{"compound": "Ta2Se9", "space_group": "#15", "method": "r²SCAN+rVV10 shifted to the HSE06 gap", "refractive index at long wavelengths": 3.09, "electronic permittivity": 9.52, "refractive index at 589 nm": 3.69, "birefringence at long wavelengths": 0.572, "birefringence at 589 nm": 1.769, "onset of direct absorption at 1 per μm [eV]": 1.18}
{"compound": "Cr3AlMn2Se8", "space_group": "#166", "method": "r²SCAN shifted to the HSE06 gap", "refractive index at long wavelengths": 2.89, "electronic permittivity": 8.34, "refractive index at 589 nm": 3.62, "birefringence at long wavelengths": 0.011, "birefringence at 589 nm": 0.008, "onset of direct absorption at 1 per μm [eV]": 1.93}
{"compound": "C12H12CoN8", "space_group": "#14", "method": "r²SCAN+rVV10 shifted to the HSE06 gap", "refractive index at long wavelengths": 1.89, "electronic permittivity": 3.56, "refractive index at 589 nm": 1.94, "birefringence at long wavelengths": 0.526, "birefringence at 589 nm": 0.578, "Abbe number": 22}
{"compound": "CsIBr6", "space_group": "#12", "method": "r²SCAN+rVV10 shifted to the HSE06 gap", "refractive index at long wavelengths": 2.47, "electronic permittivity": 6.09, "refractive index at 589 nm": 3.94, "birefringence at long wavelengths": 0.631, "birefringence at 589 nm": 2.591, "onset of direct absorption at 1 per μm [eV]": 1.90}
{"compound": "InBiCs2Br6", "space_group": "#14", "method": "r²SCAN+rVV10 shifted to the HSE06 gap", "refractive index at long wavelengths": 2.28, "electronic permittivity": 5.18, "refractive index at 589 nm": 2.72, "birefringence at long wavelengths": 0.127, "birefringence at 589 nm": 0.308, "onset of direct absorption at 1 per μm [eV]": 1.56}
{"compound": "GaMnSm3S7", "space_group": "#173", "method": "r²SCAN shifted to the HSE06 gap", "refractive index at long wavelengths": 2.52, "electronic permittivity": 6.33, "refractive index at 589 nm": 2.66, "birefringence at long wavelengths": 0.037, "birefringence at 589 nm": 0.064, "Abbe number": 12}
{"compound": "Cs2Pb2Br5F", "space_group": "Amm2", "method": "r²SCAN shifted to the HSE06 gap with spin–orbit coupling", "refractive index at long wavelengths": 2.10, "electronic permittivity": 4.39, "refractive index at 589 nm": 2.32, "birefringence at long wavelengths": 0.284, "birefringence at 589 nm": 0.466, "onset of direct absorption at 1 per μm [eV]": 1.80}
{"compound": "Ba4CeZr3O12", "space_group": "Im-3m", "method": "r²SCAN shifted to the HSE06 gap", "refractive index at long wavelengths": 2.01, "electronic permittivity": 4.02, "refractive index at 589 nm": 2.04, "Abbe number": 37, "onset of direct absorption at 1 per μm [eV]": 4.70, "computed onset above band gap [eV]": 0.35}
{"compound": "Bi4As2S3", "space_group": "#164", "method": "r²SCAN shifted to the HSE06 gap with spin–orbit coupling", "refractive index at long wavelengths": 6.57, "electronic permittivity": 43.2, "refractive index at 589 nm": 5.01, "birefringence at long wavelengths": 1.464, "birefringence at 589 nm": 0.554, "onset of direct absorption at 1 per μm [eV]": 0.37}
{"compound": "InAg2AsSe4", "space_group": "#1", "method": "r²SCAN+rVV10 shifted to the HSE06 gap", "refractive index at long wavelengths": 3.71, "electronic permittivity": 13.8, "refractive index at 589 nm": 4.40, "birefringence at long wavelengths": 0.356, "birefringence at 589 nm": 0.848, "onset of direct absorption at 1 per μm [eV]": 1.05}
{"compound": "TlCs3Te2O8", "space_group": "#164", "method": "r²SCAN shifted to the HSE06 gap", "refractive index at long wavelengths": 1.80, "electronic permittivity": 3.23, "refractive index at 589 nm": 1.84, "birefringence at long wavelengths": 0.040, "birefringence at 589 nm": 0.044, "Abbe number": 22}
{"compound": "FeP2O7", "space_group": "#4", "method": "r²SCAN+U shifted to the HSE06 gap", "refractive index at long wavelengths": 2.75, "electronic permittivity": 7.58, "refractive index at 589 nm": 1.41, "birefringence at long wavelengths": 0.958, "birefringence at 589 nm": 1.162, "onset of direct absorption at 1 per μm [eV]": 0.83}